Task: estimate the r2SCAN+U result for cubic LaHg$_{2}$MoF$_{6}$ in Fm$\bar{3}$m.
Answer: magnetic moment 0.00 μB/atom

Q: What does r2SCAN give for monoclinic KGdCuO$_{3}$ in C2/m (remark: the magnetic order is undecided)?
A: The largest local moment is 6.86 μB, the μ_0M_s is 0.00 T and the energy by which FM order is favored over the best competing order is -85 meV per magnetic atom.

Task: estimate the HSE06 result for tetragonal CsCu$_{2}$As in I4$_{1}$/amd.
Answer: cell volume per atom 30.4 Å³/atom

Task: estimate the HSE06 result for orthorhombic YbI$_{2}$ in Pnma.
Answer: theoretical bandgap 3.20 eV